Calculated properties

formula, space group, theory, K0 [GPa]
PdNi2InSb, P3m1, r2SCAN, 135
ZrSb, No. 198, HSE06, 116